First-principles data

Task: estimate the GGA-PBEsol result for the band of the bend of SiH bonded to three Ru (mixed with the antisymmetric stretch of H bonded to Ru and Si; the lower in wavenumber of 2 such; 2 modes per cell) at the reacting site before the step SiH3* → SiH2* + H* (earlier: SiH4 dissociates at its bond to H) on bare Ru(0001) surface (1.0 nm² surface cell) (remark: such values missed their lab check in r2SCAN+rVV10; other bonds also changed, which the equation doesn't show).
Answer: harmonic wavenumber (intensity-weighted mean) 503 cm-1

Q: What does HSE06 hybrid DFT give for a Cd-for-Si substitution in quartz (SiO2) in P3221 (charge -1, spin 1/2, about C1 symmetry, nucleus: O with 1 Si at 1.66 Å and 1 Cd at 2.40 Å, with the most spin)?
A: The principal ¹⁷O hyperfine value (smallest in size) is 89.0 MHz, the principal ¹⁷O hyperfine value (middle in size) is 90.4 MHz, the principal ¹⁷O hyperfine value (largest in size) is -308 MHz and the core-polarization part of the isotropic ¹⁷O hyperfine coupling is 111 MHz.

Task: estimate the DD-PBE0 on HSE06 geometries result for a C-for-N substitution neighboring a C-for-N substitution in BN in F-43m (charge +1, spin 1/2, about C2v symmetry, nucleus: B with 4 N at 1.56 to 1.57 Å, 2.82 Å from the atom with the most spin).
Answer: isotropic ¹¹B hyperfine coupling a -3.23 MHz, axial ¹¹B hyperfine coupling b (A∥ = a + 2b) -0.41 MHz, quadrupole coupling eQVzz/h of ¹¹B -0.14 MHz and net spin on the atom (in its Voronoi cell) -0.003 electrons

Task: estimate the r2SCAN meta-GGA result for wurtzite Al0.67Sc0.33N with P on 4.17% of the anion sites (stress-free, one quasi-random Al32Sc16P2N46 cell, uniform polarization reversal through the layered hexagonal structure) (remark: the same calculation in r2SCAN+rVV10 missed its lab check; real films switch at far lower fields).
Answer: intrinsic coercive field from the path's steepest slope (forward) 27.4 MV/cm and intrinsic coercive field from the path's steepest slope (backward) 29.1 MV/cm

Q: What does harmonic transition-state theory on optB88-vdW//rev-vdW-DF2 give for SiHCl3* dissociation to SiHCl2* + Cl* on the Co/Si termination of CoSi(100), EtCp-precovered at 1.9 nm⁻² (supercell area of 1.56 nm²) (remark: the same calculation in rev-vdW-DF2 missed its lab check on clean surfaces' barriers; it may split as it lands; DFT didn't follow the whole path)?
A: The log10 of the forward rate constant in s⁻¹ (200 °C) is 9.7, the log10 of the forward rate constant in s⁻¹ (300 °C) is 10.2 and the log10 of the forward rate constant in s⁻¹ (400 °C) is 10.5.

Q: What does RPBE//rev-vdW-DF2 give for the reaction CF2O* → CF2* + O* on Ir(100) (remark: the reactant is unbound in this method, so this means little)?
A: The activation barrier from the adsorbed reactant is 0.65 eV.

Q: What does LAK on r2SCAN geometries give for In2O3 (Ia-3) doped with selenium to 9.5×10²⁰ cm⁻³ (2.08% of the oxygen sites) (neutral dopants arranged periodically, fixed undoped r2SCAN cell, without spin-orbit interaction) (remark: not checked against measurements)?
A: The band velocity relative to the undoped band's (corrected for the array's band folding, conduction band, at the level that one electron per dopant would reach) is 1, the spectral weight kept by the unfolded band (conduction band, at the level that one electron per dopant would reach) is 96 %, the share of the band on Se (conduction band, at the level that one electron per dopant would reach) is 1.4 % and the share of the band on the replaced atom before doping (conduction band, at the level that one electron per dopant would reach) is 0.9 %.

Task: estimate the r2SCAN+rVV10//rev-vdW-DF2 result for the conversion of Al(CH3CH(CH2)CH3)3* and RuCl4* into Al(CH3CH(CH2)CH3)3Cl* and RuCl3* on aluminum/ruthenium-terminated RuAl(110) (remark: this method puts whole depositions too far uphill; the slab's lower magnetic state isn't used).
Answer: reaction energy (each species adsorbed separately) 1.38 eV